Computed values

DFT-r2SCAN run on Sr2PdZn (Amm2) finished: density = 4.90 g/cm³, energy above competing phases = 17 meV/atom, cohesive energy = 2.75 eV/atom, states at Fermi level = 0.53 per eV per atom
DFT-r2SCAN run on CoAl5 (I4/mcm), (100) surface, no spin finished: work function = 4.3 eV
DFT-HSE06 run on columbite MnNb2O6 finished: net magnetic moment = 0.0 μB/atom
DFT-HSE06 run on HgZn2S3 (Cc) finished: complexity factor of the holes in HSE06 = 1.8, hole mass in HSE06, in the lightest direction = 0.56 mₑ, hole mass in HSE06, in the heaviest direction = 1.29 mₑ, least vertical distance from the holes' band to the next, near its edge, in HSE06 = 0.02 eV, assured complexity factor of the holes in HSE06 = 1.8, assured density-of-states mass of the holes in HSE06 = 1.25 mₑ
DFT-HSE06 run on Ag2HgSnSe4 (Pmn21) finished: computed least direct gap = 0.43 eV
DFT-r2SCAN run on (001) Ru3Os2ZnSi4 surface (P4/mmm) finished: adsorption energy of whole N2 in r2SCAN = -1.24 eV
HSEsol run on In8Tc(PF6)7F6 (P-1) finished: computed band gap = 1.2 eV
r2SCANh run on NbBe8Sn7As16 (I-4) finished: volume = 22 Å³/atom
r2SCANh run on NaInSn2 (P212121) finished: volume = 30 Å³/atom
DFT-r2SCAN run on Ba3Au2 (R-3), neutral vacancy on the Au sublattice (V_{Au}), under gold-rich conditions finished: formation energy = 1.7 eV
DFT-r2SCAN run on InAl3As4 (P-43m) finished: computed band gap = 1.9 eV
DFT-r2SCAN run on Mg6Al7 (R-3m), (10-17) surface finished: surface energy = 0.8 J/m2
r2SCAN+rVV10 run on Li2TlBr5 (Cm) finished: bulk modulus = 10 GPa
DFT-r2SCAN run on Cu2HgO4 (I4_1/a) finished: volume = 11 Å³/atom
the study of doping limits (r2SCAN, against HSE06's band edges) run on ordered Ga0.2Al0.8Sb (R3m) finished: p-type doping limit above the valence-band top = -0.56 eV, n-type doping limit below the conduction-band bottom = -0.24 eV, lower doping limit = -0.56 eV
the Wannier-Mott model (on r2SCAN's masses and permittivity) run on ordered Cd0.5Zn0.5Se (P-4m2) finished: binding energy of the exciton by the Wannier-Mott model = 0.025 eV, radius of the exciton by the Wannier-Mott model = 44.8 Å
DFT-r2SCAN run on Ti3Ni4Ga2 (R-3m) finished: net magnetic moment = 0.0 μB/atom
DFT-r2SCAN run on Ni2ZnSi (Fm-3m) finished: formation energy = -0.4 eV/atom
DFT-HSE06 run on Cu2InAlS4 (I-42m) finished: computed band gap = 1.8 eV
G₀W₀@r2SCAN run on KCl finished: computed excess of the least direct gap over the band gap by G0W0, before the exciton = 0.00 eV
DFT-HSE06 run on Zn2InPN4 (I-4) finished: computed least direct gap = 3.27 eV, density = 5.98 g/cm³, energy above competing phases = 40 meV/atom
r2SCAN+rVV10 run on Pd2SnBi (Pmmn), (001) surface finished: work function = 4.4 eV
DFT-r2SCAN run on Sr4Ir3O10 (P21/c) finished: elongation of the equilibrium shape = 1.07, flatness of the equilibrium shape = 1.05, share of the equilibrium shape on its main form of face = 22 %, mean surface energy of the equilibrium shape = 0.94 J/m², formation energy of a 5 nm particle = -1.869 eV per atom, sphericity of the equilibrium shape = 0.94
r2SCAN+rVV10 run on Y2Zn5Si (P2_1/m) finished: density = 6.10 g/cm³, energy above competing phases = 58 meV/atom, cohesive energy = 3.20 eV/atom, states at Fermi level = 0.36 per eV per atom
RPBE run on (101) GdIrGe surface (Pnma) finished: adsorption energy of H by RPBE = -0.62 eV, adsorption energy of CO by RPBE = -2.005 eV, adsorption energy of H less that of CO by RPBE = 1.38 eV
DFT-r2SCAN run on (111) MAB phase Mn2AlB2 surface finished: work function = 4.8 eV
an optimally tuned hybrid with spin-orbit coupling run on SrCu2GeSe4 (Ama2) finished: computed band gap = 2.1 eV
r2SCAN+rVV10 run on Li11Sr3 (Immm) finished: net magnetic moment = 0.0 μB/atom
DFT-r2SCAN run on LiRu3Al4 (Im-3m) finished: bulk modulus = 179 GPa
DFT-r2SCAN run on Ti5Si3C (P6_3/mcm) finished: formation energy = -0.9 eV/atom
DFT-r2SCAN run on Ag2HgGeTeS3 (Cm) finished: density = 5.93 g/cm³, energy above competing phases = 37 meV/atom, cohesive energy = 2.87 eV/atom
r2SCAN+rVV10 run on Sc5SbSe4 (Immm), (011) surface finished: work function = 2.6 eV